Relaxed structures from a DFT study of these cases:
- H2 adsorbed on amorphous WO3 with 4.1 OH per nm² (a model of tungsten's native oxide), carrying the product of O-H* + Ru(acac)3 → O-Ru(acac)2* + Hacac
- the reaction Ru(acac)2* + H2 → RuH(acac)* + Hacac on amorphous WO3 with 4.1 OH per nm² (a model of tungsten's native oxide), carrying the product of O-H* + Ru(acac)3 → O-Ru(acac)2* + Hacac

They can include metastable forms and reference structures, such as a clean host or a free molecule. Learned potentials proposed many of the starting structures, and made any amorphous part.

A slab (C10H21O79RuW24, net moment 1 μB), relaxed in r2SCAN+rVV10 with the first 41 atoms held:
135
Lattice="13 0 0 -6.5 11.2583 0 0 0 30" pbc="T T F"
O 9.265 6.312 6
O 4.03 7.802 6.834
O 5.083 1.396 6.901
O 6.802 7.093 6.995
W 8.525 6.497 7.505
O 9.619 2.319 7.848
W 5.19 7.299 7.954
O -4.59 11.031 8.09
O 8.461 4.839 8.161
O -3.351 7.589 8.39
W 5.209 1.922 8.495
O -0.436 8.037 8.541
O 4.078 3.421 8.591
O 6.772 2.964 8.651
O 0 2.267 8.779
O 4.562 5.848 8.786
O 1.914 5.646 9.039
W 8.707 3.062 9.056
O 5.324 8.605 9.173
O 6.236 0.538 9.312
O -2.498 9.727 9.434
O 3.776 1.086 9.534
O 7.17 6.813 9.628
W -1.751 8.041 9.59
W 3.143 4.679 9.686
W -3.952 10.958 9.659
O -5.116 9.355 10.006
O -2.032 6.262 10.066
O 8.383 1.628 10.191
O 9.856 3.882 10.182
O 2.038 3.284 10.321
W 0.402 2.379 10.408
O 1.269 0.734 10.642
W 6.707 8.163 10.662
O -0.513 4.042 10.75
W 7.045 0.512 11.014
O 11.819 1.503 11.228
O 2.555 7.682 11.188
O 1.342 10.29 11.179
O 3.686 5.254 11.291
O -0.996 8.367 11.286
O 5.679 9.85 11.297
W -1.928 4.939 11.44
O 5.266 7.315 11.637
O 5.393 0.155 11.761
O -3.49 10.392 11.789
O 9.223 5.702 12.019
O 7.742 7.886 12.2
W 5.126 11.239 12.22
O -0.999 6.106 12.417
W 3.565 7.039 12.386
O 7.252 1.693 12.499
O 3.26 1.685 12.592
O 3.467 10.964 12.737
O 0.592 2.746 12.818
O 10.649 3.726 12.765
W 3.89 0.151 12.95
W -0.706 8.193 13.173
W 8.76 6.802 13.343
O -2.718 7.705 13.317
O 1.016 8.804 13.339
O 2.322 6.084 13.516
O 3.598 8.479 13.565
O 6.161 11.202 13.64
O -1.39 9.692 13.744
O 4.646 5.897 14.105
O 7.259 5.914 14.073
O 5.314 0.959 14.226
W 6.813 1.919 14.314
O 7.964 0.077 14.422
O 8.681 2.894 14.374
O 6.121 3.514 14.356
W 2.408 9.829 14.363
W 0.751 3.231 14.488
O 2.581 3.573 14.455
O -3.699 10.952 14.538
O 11.066 1.832 14.62
O 9.714 5.455 14.613
W 10.214 3.721 14.671
O -0.788 4.233 14.711
H -0.736 6.18 14.672
O -0.553 7.139 14.702
O -4.719 8.213 14.863
W 3.044 5.347 15.144
O 4.008 10.538 15.295
O 0.527 1.76 15.466
W 6.058 5.512 15.455
W 11.814 0.51 15.622
W -4.619 9.819 15.617
O 1.891 9.119 15.877
O 1.287 4.738 15.961
O 6.735 10.466 16.084
O 7.108 1.825 16.221
O 4.436 4.641 16.151
O 2.82 6.741 16.208
O 6.055 6.98 16.314
H 0.715 5.414 16.375
O 10.305 3.524 16.529
H -2.414 6.923 16.546
H 7.697 1.153 16.583
H 7.249 3.569 16.614
O 7.148 4.546 16.619
H 10.676 2.753 17.005
O -3.743 9.629 17.066
O 11.42 1.081 17.197
O 0.263 7.1 17.242
H -1.761 5.584 17.475
C -2.022 6.64 17.527
Ru 2.044 8.009 17.503
C -0.818 7.474 17.813
O 3.848 8.815 17.834
H 6.578 8.816 18.244
H -2.81 6.794 18.261
H 9.038 0.938 18.54
H 8.688 1.592 18.609
C -0.951 8.616 18.615
O 1.284 9.456 18.608
H 5.732 10.319 18.607
C 4.575 8.542 18.841
C 5.868 9.288 18.928
C 0.041 9.533 18.939
H 6.202 0.366 19.023
O 2.195 6.776 19.019
H -1.95 8.84 18.959
C -0.309 10.77 19.706
C 4.281 7.582 19.827
C 3.169 6.756 19.862
H 6.282 9.257 19.934
H -1.296 10.701 20.155
H 2.969 4.729 20.455
H 0.444 10.959 20.472
H 5.018 7.445 20.605
C 3.019 5.713 20.925
H 2.077 5.864 21.455
H 3.844 5.733 21.634

A slab (C10H21O79RuW24, net moment 1 μB), relaxed in r2SCAN+rVV10 with the first 41 atoms held:
135
Lattice="13 0 0 -6.5 11.2583 0 0 0 30" pbc="T T F"
O 9.265 6.312 6
O 4.03 7.802 6.834
O 5.083 1.396 6.901
O 6.802 7.093 6.995
W 8.525 6.497 7.505
O 9.619 2.319 7.848
W 5.19 7.299 7.954
O -4.59 11.031 8.09
O 8.461 4.839 8.161
O -3.351 7.589 8.39
W 5.209 1.922 8.495
O -0.436 8.037 8.541
O 4.078 3.421 8.591
O 6.772 2.964 8.651
O 0 2.267 8.779
O 4.562 5.848 8.786
O 1.914 5.646 9.039
W 8.707 3.062 9.056
O 5.324 8.605 9.173
O 6.236 0.538 9.312
O -2.498 9.727 9.434
O 3.776 1.086 9.534
O 7.17 6.813 9.628
W -1.751 8.041 9.59
W 3.143 4.679 9.686
W -3.952 10.958 9.659
O -5.116 9.355 10.006
O -2.032 6.262 10.066
O 8.383 1.628 10.191
O 9.856 3.882 10.182
O 2.038 3.284 10.321
W 0.402 2.379 10.408
O 1.269 0.734 10.642
W 6.707 8.163 10.662
O -0.513 4.042 10.75
W 7.045 0.512 11.014
O 11.819 1.503 11.228
O 2.555 7.682 11.188
O 1.342 10.29 11.179
O 3.686 5.254 11.291
O -0.996 8.367 11.286
O 5.681 9.85 11.301
W -1.928 4.939 11.441
O 5.266 7.315 11.637
O 5.39 0.165 11.758
O -3.491 10.395 11.791
O 9.226 5.703 12.023
O 7.743 7.885 12.199
W 5.126 11.239 12.222
O -0.998 6.107 12.419
W 3.566 7.039 12.385
O 7.257 1.692 12.498
O 3.254 1.686 12.599
O 3.467 10.961 12.74
O 0.59 2.754 12.831
O 10.653 3.729 12.768
W 3.89 0.154 12.952
W -0.706 8.191 13.173
W 8.76 6.805 13.345
O -2.718 7.709 13.319
O 1.017 8.796 13.347
O 2.326 6.072 13.509
O 3.595 8.473 13.569
O 6.159 11.208 13.643
O -1.386 9.697 13.727
O 4.65 5.894 14.105
O 7.261 5.916 14.075
O 5.319 0.965 14.219
W 6.82 1.927 14.312
O 7.959 0.07 14.425
O 8.68 2.9 14.366
O 6.126 3.52 14.358
W 2.408 9.825 14.373
W 0.748 3.234 14.501
O 2.583 3.563 14.474
O -3.688 10.95 14.549
O 11.059 1.831 14.628
O 9.716 5.461 14.619
W 10.213 3.726 14.675
O -0.796 4.232 14.724
H -0.764 6.191 14.688
O -0.564 7.146 14.711
O -4.727 8.219 14.857
W 3.05 5.344 15.139
O 4.01 10.532 15.294
O 0.517 1.765 15.48
W 6.061 5.515 15.459
W 11.808 0.512 15.63
W -4.62 9.82 15.622
O 1.895 9.122 15.891
O 1.282 4.753 15.952
O 6.736 10.475 16.091
H -0.814 10.591 16.148
O 7.112 1.822 16.217
O 4.44 4.645 16.155
O 2.823 6.745 16.191
O 6.056 6.985 16.314
H 0.709 5.437 16.353
O 10.29 3.524 16.532
H 7.605 1.076 16.577
H 7.264 3.579 16.628
O 7.154 4.553 16.623
H -2.398 6.919 16.655
H -1.017 10.26 16.784
H 10.655 2.748 17.006
O -3.75 9.61 17.072
O 11.395 1.078 17.202
O 0.268 7.1 17.252
H -1.729 5.527 17.49
Ru 2.056 7.99 17.51
C -1.989 6.578 17.611
O 3.858 8.792 17.83
C -0.78 7.394 17.922
H 6.58 8.827 18.25
H -2.764 6.684 18.367
H 5.719 10.319 18.621
O 1.312 9.388 18.688
C -0.874 8.445 18.846
C 4.579 8.531 18.846
C 5.866 9.287 18.937
O 2.222 6.732 19.005
C 0.111 9.379 19.148
H -1.845 8.6 19.294
H 6.217 0.186 19.412
C 4.285 7.575 19.834
C 3.187 6.728 19.857
H 6.28 9.254 19.942
C -0.209 10.546 20.031
H 3.066 4.692 20.442
H 5.016 7.45 20.62
H -1.15 10.411 20.558
H 0.602 10.707 20.741
C 3.05 5.676 20.915
H 2.083 5.779 21.409
H 3.847 5.734 21.651

A slab (C5H13O77RuW24, net moment 1 μB), relaxed in r2SCAN+rVV10 with the first 41 atoms held:
120
Lattice="13 0 0 -6.5 11.2583 0 0 0 30" pbc="T T F"
O 9.265 6.312 6
O 4.03 7.802 6.834
O 5.083 1.396 6.901
O 6.802 7.093 6.995
W 8.525 6.497 7.505
O 9.619 2.319 7.848
W 5.19 7.299 7.954
O -4.59 11.031 8.09
O 8.461 4.839 8.161
O -3.351 7.589 8.39
W 5.209 1.922 8.495
O -0.436 8.037 8.541
O 4.078 3.421 8.591
O 6.772 2.964 8.651
O 0 2.267 8.779
O 4.562 5.848 8.786
O 1.914 5.646 9.039
W 8.707 3.062 9.056
O 5.324 8.605 9.173
O 6.236 0.538 9.312
O -2.498 9.727 9.434
O 3.776 1.086 9.534
O 7.17 6.813 9.628
W -1.751 8.041 9.59
W 3.143 4.679 9.686
W -3.952 10.958 9.659
O -5.116 9.355 10.006
O -2.032 6.262 10.066
O 8.383 1.628 10.191
O 9.856 3.882 10.182
O 2.038 3.284 10.321
W 0.402 2.379 10.408
O 1.269 0.734 10.642
W 6.707 8.163 10.662
O -0.513 4.042 10.75
W 7.045 0.512 11.014
O 11.819 1.503 11.228
O 2.555 7.682 11.188
O 1.342 10.29 11.179
O 3.686 5.254 11.291
O -0.996 8.367 11.286
O 5.685 9.858 11.277
W -1.926 4.941 11.448
O 5.277 7.327 11.654
O 5.397 0.135 11.757
O -3.487 10.375 11.777
O 9.254 5.723 12.048
O 7.782 7.881 12.192
W 5.135 11.235 12.216
W 3.557 7.037 12.389
O 7.206 1.74 12.468
O -0.999 6.112 12.454
O 3.262 1.671 12.553
O 3.469 10.96 12.701
O 0.562 2.648 12.765
O 10.662 3.721 12.762
W 3.884 0.143 12.94
W -0.694 8.172 13.157
O 0.992 8.78 13.266
W 8.755 6.807 13.379
O 2.285 6.071 13.451
O -2.674 7.641 13.473
O 3.564 8.484 13.565
O -1.393 9.669 13.699
O 6.136 11.13 13.66
O 4.587 5.917 14.108
O 7.253 5.912 14.085
O 5.305 0.954 14.21
O 7.984 0.136 14.345
W 6.791 1.943 14.293
O 8.671 2.895 14.35
O 2.544 3.577 14.281
W 2.414 9.877 14.337
W 0.742 3.126 14.44
O 6.082 3.531 14.363
O -3.73 10.948 14.508
O 11.06 1.78 14.611
O 9.712 5.42 14.647
W 10.211 3.697 14.67
O -0.758 4.153 14.701
O -0.369 7.163 14.843
O 8.234 8.223 14.845
H -0.83 6.31 14.928
W 2.955 5.308 15.096
O 3.947 10.508 15.348
O 0.54 1.648 15.425
W 6.001 5.551 15.452
W 11.803 0.477 15.64
W -4.653 9.827 15.607
O 1.606 9.131 15.699
O 1.348 4.412 16.035
O 2.409 6.657 16.074
O 6.691 10.428 16.13
O 7.084 1.833 16.195
O 4.352 4.735 16.169
O 6.021 7.034 16.273
O 10.301 3.489 16.52
H 0.701 4.976 16.496
H 7.558 1.086 16.573
H 7.142 3.595 16.648
O 7.048 4.57 16.64
Ru 0.621 7.762 16.634
H -0.631 8.704 16.848
H 10.668 2.705 16.982
O -3.736 9.64 17.021
O 11.41 1.101 17.194
O -0.297 6.2 17.44
O 1.418 8.3 18.327
H -0.522 3.752 18.481
H -1.989 4.691 18.696
C -0.207 5.844 18.681
C -0.953 4.598 19.025
C 1.295 7.678 19.44
C 0.53 6.525 19.645
H -0.914 4.385 20.091
H 3.112 8.358 20.298
H 0.515 6.121 20.647
C 2.056 8.297 20.569
H 1.705 9.319 20.725
H 1.949 7.732 21.491

A slab (C10H19O79RuW24, net moment 1 μB), relaxed in r2SCAN+rVV10 with the first 41 atoms held:
133
Lattice="13 0 0 -6.5 11.2583 0 0 0 30" pbc="T T F"
O 9.265 6.312 6
O 4.03 7.802 6.834
O 5.082 1.396 6.901
O 6.802 7.093 6.996
W 8.525 6.497 7.505
O 9.619 2.319 7.848
W 5.19 7.299 7.954
O -4.59 11.031 8.09
O 8.461 4.839 8.161
O -3.351 7.589 8.39
W 5.209 1.922 8.495
O -0.436 8.037 8.542
O 4.078 3.421 8.591
O 6.772 2.964 8.651
O 0 2.267 8.779
O 4.562 5.848 8.786
O 1.914 5.646 9.039
W 8.707 3.062 9.056
O 5.324 8.605 9.173
O 6.236 0.538 9.312
O -2.498 9.728 9.434
O 3.776 1.086 9.534
O 7.17 6.813 9.628
W -1.751 8.041 9.59
W 3.144 4.679 9.686
W -3.952 10.958 9.659
O -5.116 9.355 10.006
O -2.032 6.262 10.066
O 8.383 1.628 10.191
O 9.856 3.882 10.182
O 2.038 3.284 10.321
W 0.402 2.379 10.408
O 1.269 0.734 10.642
W 6.707 8.163 10.662
O -0.513 4.042 10.75
W 7.045 0.512 11.014
O 11.819 1.503 11.228
O 2.555 7.682 11.188
O 1.342 10.29 11.179
O 3.686 5.254 11.292
O -0.996 8.367 11.286
O 5.681 9.85 11.299
W -1.928 4.939 11.44
O 5.266 7.314 11.637
O 5.394 0.155 11.762
O -3.49 10.394 11.789
O 9.223 5.704 12.02
O 7.741 7.886 12.2
W 5.127 11.24 12.221
O -0.999 6.107 12.417
W 3.566 7.037 12.385
O 7.252 1.693 12.5
O 3.263 1.687 12.592
O 3.466 10.962 12.735
O 0.592 2.748 12.824
O 10.648 3.728 12.765
W 3.891 0.152 12.951
W -0.707 8.192 13.173
W 8.759 6.802 13.344
O -2.719 7.706 13.32
O 1.016 8.801 13.335
O 2.325 6.081 13.518
O 3.601 8.477 13.563
O 6.159 11.206 13.642
O -1.389 9.692 13.744
O 4.648 5.894 14.108
O 7.259 5.914 14.075
O 5.315 0.958 14.228
W 6.816 1.916 14.316
O 7.963 0.073 14.418
O 8.68 2.896 14.373
O 6.124 3.511 14.366
W 2.41 9.827 14.357
W 0.749 3.233 14.494
O 2.581 3.568 14.466
O -3.702 10.955 14.537
O 11.062 1.833 14.622
O 9.713 5.458 14.614
W 10.213 3.724 14.672
O -0.791 4.235 14.712
H -0.738 6.18 14.673
O -0.552 7.139 14.702
O -4.727 8.219 14.859
W 3.048 5.345 15.146
O 4.007 10.537 15.29
O 0.518 1.764 15.475
W 6.06 5.51 15.459
W 11.806 0.513 15.628
W -4.626 9.824 15.615
O 1.896 9.113 15.871
O 1.282 4.745 15.956
O 6.73 10.473 16.088
O 7.122 1.809 16.223
O 4.439 4.639 16.155
O 2.824 6.737 16.212
O 6.056 6.978 16.317
H 0.711 5.424 16.367
O 10.302 3.53 16.529
H -2.415 6.939 16.539
H 7.695 1.11 16.557
H 7.266 3.573 16.622
O 7.155 4.547 16.622
H 10.672 2.76 17.007
O -3.748 9.631 17.064
O 11.394 1.082 17.199
O 0.265 7.108 17.243
H -1.766 5.605 17.48
C -2.024 6.663 17.523
Ru 2.049 8.012 17.501
C -0.817 7.496 17.802
O 3.856 8.81 17.83
H 6.578 8.821 18.243
H -2.812 6.827 18.254
C -0.949 8.652 18.585
O 1.292 9.474 18.587
H 5.735 10.324 18.611
C 4.576 8.549 18.846
H -1.95 8.888 18.916
C 5.871 9.292 18.93
C 0.047 9.566 18.903
H 6.254 0.409 18.956
O 2.193 6.791 19.027
C -0.298 10.82 19.646
C 4.272 7.605 19.843
C 3.16 6.779 19.878
H 6.287 9.259 19.935
H -1.3 10.78 20.065
H 0.435 10.997 20.434
H 2.991 4.755 20.489
H 5.003 7.476 20.628
C 3.003 5.745 20.949
H 2.043 5.879 21.449
H 3.807 5.791 21.68

A slab (C10H21O79RuW24, net moment 1 μB), relaxed in r2SCAN+rVV10 with the first 41 atoms held:
135
Lattice="13 0 0 -6.5 11.2583 0 0 0 30" pbc="T T F"
O 9.265 6.312 6
O 4.03 7.802 6.834
O 5.083 1.396 6.901
O 6.802 7.093 6.995
W 8.525 6.497 7.505
O 9.619 2.319 7.848
W 5.19 7.299 7.954
O -4.59 11.031 8.09
O 8.461 4.839 8.161
O -3.351 7.589 8.39
W 5.209 1.922 8.495
O -0.436 8.037 8.541
O 4.078 3.421 8.591
O 6.772 2.964 8.651
O 0 2.267 8.779
O 4.562 5.848 8.786
O 1.914 5.646 9.039
W 8.707 3.062 9.056
O 5.324 8.605 9.173
O 6.236 0.538 9.312
O -2.498 9.727 9.434
O 3.776 1.086 9.534
O 7.17 6.813 9.628
W -1.751 8.041 9.59
W 3.143 4.679 9.686
W -3.952 10.958 9.659
O -5.116 9.355 10.006
O -2.032 6.262 10.066
O 8.383 1.628 10.191
O 9.856 3.882 10.182
O 2.038 3.284 10.321
W 0.402 2.379 10.408
O 1.269 0.734 10.642
W 6.707 8.163 10.662
O -0.513 4.042 10.75
W 7.045 0.512 11.014
O 11.819 1.503 11.228
O 2.555 7.682 11.188
O 1.342 10.29 11.179
O 3.686 5.254 11.291
O -0.996 8.367 11.286
O 5.677 9.85 11.302
W -1.927 4.941 11.439
O 5.269 7.314 11.634
O 5.392 0.156 11.762
O -3.492 10.393 11.795
O 9.224 5.712 12.012
O 7.745 7.891 12.195
W 5.116 11.24 12.219
O -1.002 6.11 12.423
W 3.566 7.041 12.384
O 7.26 1.679 12.502
O 3.266 1.692 12.572
O 3.458 10.961 12.747
O 0.577 2.725 12.815
O 10.637 3.742 12.77
W 3.891 0.161 12.945
W -0.712 8.187 13.184
W 8.758 6.805 13.336
O -2.72 7.714 13.326
O 1.012 8.787 13.374
O 2.323 6.05 13.477
O 3.595 8.469 13.571
O 6.15 11.22 13.637
O -1.387 9.694 13.744
O 4.652 5.884 14.084
O 7.266 5.908 14.062
O 5.308 0.969 14.232
W 6.815 1.926 14.319
O 6.134 3.527 14.316
O 7.932 0.06 14.431
O 8.68 2.911 14.4
O 2.566 3.534 14.442
W 2.408 9.834 14.374
W 0.74 3.215 14.482
O -3.714 10.976 14.535
O 11.061 1.867 14.623
O 9.718 5.483 14.62
W 10.213 3.746 14.682
O -0.781 4.248 14.701
H -0.766 6.185 14.679
O -0.565 7.14 14.734
O 8.233 8.236 14.824
W 3.056 5.326 15.105
O 4.002 10.57 15.282
W 6.062 5.5 15.443
O 0.514 1.753 15.483
W 11.788 0.545 15.636
W -4.686 9.843 15.57
O 1.983 9.151 15.925
O 1.3 4.699 15.961
O 4.446 4.624 16.129
O 2.795 6.715 16.125
O 6.674 10.468 16.065
O 7.068 1.85 16.215
H 0.716 5.371 16.343
O 6.061 6.971 16.294
O 10.327 3.584 16.54
H 7.238 3.562 16.63
O 7.148 4.54 16.613
H 7.246 1.024 16.698
H -2.486 6.963 16.838
H 10.655 2.799 17.023
O -3.861 9.641 17.047
H 4.714 0.83 17.248
O 11.377 1.104 17.21
O 0.297 7.514 17.451
Ru 2.211 8.069 17.593
H -1.471 5.816 17.72
O 0.445 10.76 17.714
C -1.91 6.811 17.758
C -0.849 7.866 17.838
O 4.059 8.702 17.81
H 1.091 10.006 17.855
C -0.785 10.426 18.079
C 4.842 0.362 18.231
H 6.779 8.725 18.168
C -1.283 9.159 18.254
H 3.863 0.099 18.618
H -2.612 6.884 18.588
H -2.316 9.162 18.561
H 5.944 10.219 18.587
C 4.797 8.439 18.828
H 1.802 9.083 18.761
H 5.326 1.103 18.871
C 6.092 9.181 18.884
O 2.415 6.726 19.027
C 3.394 6.658 19.843
C 4.51 7.495 19.816
H 6.537 9.131 19.875
H 3.264 4.597 20.326
H 5.262 7.341 20.577
C 3.288 5.554 20.85
H 2.348 5.646 21.397
H 4.121 5.559 21.548
